When In₂Ru₂O₇ [Fd-3m] is calculated with r2SCAN, harmonic, the lowest optical phonon at Γ (negative if imaginary) by r2SCAN is 76 cm⁻¹, the highest phonon at Γ without the LO shift by r2SCAN is 748 cm⁻¹, the lowest phonon among the waves that double the cell (negative if imaginary) by r2SCAN is -39 cm⁻¹, the most imaginary phonon (negative, or 0 if there is none) by r2SCAN is -39 cm⁻¹ and the top of the phonon spectrum by r2SCAN is 759 cm⁻¹.
When Ge2TeSe [R-3m] is calculated with r2SCAN, harmonic, the lowest optical phonon at Γ (negative if imaginary) by r2SCAN is -119 cm⁻¹, the highest phonon at Γ without the LO shift by r2SCAN is 169 cm⁻¹, the lowest phonon among the waves that double the cell (negative if imaginary) by r2SCAN is -72 cm⁻¹, the most imaginary phonon (negative, or 0 if there is none) by r2SCAN is -119 cm⁻¹ and the top of the phonon spectrum by r2SCAN is 190 cm⁻¹.